Q: What does N12-SX give for InAl2NAs2(11-20) (P3m1, No. 156) (7.7 Å film)?
A: The ionization energy is 5.6 eV.

Task: estimate the rev-vdW-DF2 result for neutral V_Pt (site 5 of 5) in Pt5SSe8Te (P3m1, No. 156) (45-atom cell).
Answer: density of states within about 0.4 eV of the Fermi level 0.345 states/eV per atom

Q: What does r²SCAN give for Ni5Al intermetallic (Cmmm, No. 65)?
A: The lattice constant a is 3.529 Å, the lattice constant b is 10.50 Å and the lattice constant c is 3.500 Å.

Task: estimate the LDA+SOC result for Sr2Cu2CoO2Se2 (I4/mmm, No. 139).
Answer: net moment 0.2 μB/atom